First-principles data

Crystal & System & Functional & Remark & Stable charge state at the VBM of amorphous ZrO2 [e] & Defect charge state with the Fermi level at the conduction band edge of amorphous ZrO2 [e] \\
\hline
interstitial O near the interface of amorphous ZrO2 on amorphous SiO2 & 0.4 Å into the amorphous ZrO2 from interface 1, bonded to 1 O + 1 Zr at charge +2, bonded to 1 Si + 1 Zr at charge -2 & HISS & one site in one model; shallow levels aren't counted; includes a wider rearrangement of the stack & 2 & -2 \\